Compound  Symmetry  System  Method  Remark  Result
PtTe$_2$/single-layer BiOI junction  -  -  r2SCAN+rVV10 with HSE06 band edges  this method failed a lab check: a barrier's change between two contacts, against spectra  Schottky barrier height for electrons -0.328 eV
orthorhombic gold difluoride  Immm, no. 71  -  r2SCAN+rVV10 shifted to the HSE06 gap  -  Abbe number (ν$_d$) 3.1
hexagonal LaAu$_2$Al$_3$  P6/mmm, no. 191  -  DFT-r2SCAN  -  unsigned quadrupole coupling constant (QCC) of Au 234 MHz; Au NQR frequency ν$_{NQR}$ (highest line) 117 MHz
Hg2NbF6  P-31m  -  r2SCAN+rVV10  -  principal component of the electric field gradient at the mercury site 2.98 ×10²¹ V/m²; Hg quadrupolar asymmetry parameter η$_Q$ 0.00; unsigned quadrupole coupling constant (QCC) of Hg 27.8 MHz; Hg NQR frequency ν$_{NQR}$ (highest line) 13.9 MHz
trigonal zinc oxide  P3m1, no. 156  -  DFT-r2SCAN  -  hole–LO-phonon Fröhlich coupling α$_h$ 2.07; polaron binding energy E$_p$ (holes) 148 meV; polaron-renormalised hole mass 3.4 m0
cubic osmium dioxide  Pa$\bar{3}$, no. 205  189Os Mössbauer parameters  DFT-r2SCAN  -  quadrupole coupling eQV_zz at the Os site -6.62 mm/s; principal component of the electric field gradient at the osmium site -9.29 ×10²¹ V/m²; Os quadrupolar asymmetry parameter η$_Q$ 0.00
Ba6IrIn2  P21/c  -  DFT-r2SCAN  -  principal component of the electric field gradient at the iridium site -2.96 ×10²¹ V/m²; Ir quadrupolar asymmetry parameter η$_Q$ 0.75; unsigned quadrupole coupling constant (QCC) of Ir 58.3 MHz; Ir NQR frequency ν$_{NQR}$ (highest line) 31.7 MHz
Na2Si2S5  Cmcm  -  DFT-r2SCAN  -  electron-polaron mass m$_{pol}$ 3.5 m0
cubic Ba$_{12}$Ag$_6$Zn  Im$\bar{3}$, no. 204  -  DFT-r2SCAN  -  principal component of the electric field gradient at the zinc site 0.00 ×10²¹ V/m²
YSc2In3Se6  C2/m  Zr on Y's site  DD-RSH-CAM  -  (+/0) CTL above the VBM 0.44 eV; (+/0) CTL below the CBM 0.32 eV
rhombohedral barium titanate  -  Ni at the Ba position, under the most favorable growth conditions for the defect  r2SCAN with HSE06 band edges  -  charge-state +2 formation energy (E$_F$ at the VB maximum) -0.82 eV
ZnTaNbO6  P21212  -  DFT-r2SCAN  -  per-axis rms displacement of Zn atoms from equilibrium at 298 K 0.079 angstrom; per-axis rms displacement of Ta atoms from equilibrium at 298 K 0.058 angstrom; per-axis rms displacement of Nb atoms from equilibrium at 298 K 0.060 angstrom; per-axis rms displacement of O atoms from equilibrium at 298 K 0.076 angstrom
hexagonal Mg$_4$IrPtSn$_2$  P$\bar{6}$m2, no. 187  -  DFT-r2SCAN  -  principal component of the electric field gradient at the iridium site -3.07 ×10²¹ V/m²; Ir quadrupolar asymmetry parameter η$_Q$ 0.00; unsigned quadrupole coupling constant (QCC) of Ir 60.5 MHz; Ir NQR frequency ν$_{NQR}$ (highest line) 30.3 MHz; principal component of the electric field gradient at the platinum site 2.77 ×10²¹ V/m²; Pt quadrupolar asymmetry parameter η$_Q$ 0.00
Dy2OS2  Pnma  S on O's site, in the growth that favours it most  r2SCAN with HSE06 band edges  further charges may be stable  charge-state +2 formation energy (E$_F$ at the VB maximum) -0.29 eV
I-42m Cu2CdSiTe4(001) on P4/nmm AgLaOS(001)  -  -  r2SCAN+rVV10  -  W$_{sep}$ 0.75 J/m2; interface dipole potential step ΔV -0.71 eV
CuPtRhS4  Imma  -  HSE06 + spin-orbit coupling  -  thermopower of the undoped material at 900 K assuming DOS-proportional scattering -730 uV/K
Ba2SnS4  P21/c  -  r2SCAN+rVV10 and r2SCAN  -  hole–LO-phonon Fröhlich coupling α$_h$ 5.16; polaron binding energy E$_p$ (holes) 134 meV
La2(C3H2O6)3·6H2O  R32  -  r2SCAN+rVV10  -  square root of the c-axis mean-square displacement (MSD) of O at 298 K 0.159 angstrom; rms displacement of O perpendicular to c at 298 K 0.156 angstrom
Fe on Si(110)  -  -  DFT-r2SCAN  -  interfacial energy per unit area (γ$_{int}$) 0.23 J/m2
tetragonal CaIrCuSi$_2$  I$\bar{4}$m2, no. 119  -  DFT-r2SCAN  -  principal component of the electric field gradient at the iridium site -13.4 ×10²¹ V/m²; Ir quadrupolar asymmetry parameter η$_Q$ 0.00
monoclinic barium pentatitanate  P2$_1$/c, no. 14  interstitial O, under the most favorable growth conditions for the defect  r2SCAN with HSE06 band edges  further charges may be stable  charge-state +3 formation energy (E$_F$ at the VB maximum) -1.86 eV; charge-state +2 formation energy (E$_F$ at the VB maximum) -0.49 eV; charge-state +1 formation energy (E$_F$ at the VB maximum) 0.90 eV
orthorhombic Pd$_5$AuIn$_6$  Cmmm, no. 65  197Au Mössbauer parameters  DFT-r2SCAN  -  ΔE$_Q$(Au) 0.23 mm/s
tetragonal Mg$_2$Ir  I4/mmm, no. 139  -  DFT-r2SCAN  -  principal component of the electric field gradient at the iridium site 8.30 ×10²¹ V/m²; Ir quadrupolar asymmetry parameter η$_Q$ 0.00
orthorhombic Cu$_2$CdSnSe$_2$S$_2$  Fmm2, no. 42  Sb at the Sn position  DFT-HSE06  -  (+/0) CTL above the VBM 0.59 eV; (+/0) CTL below the CBM 0.27 eV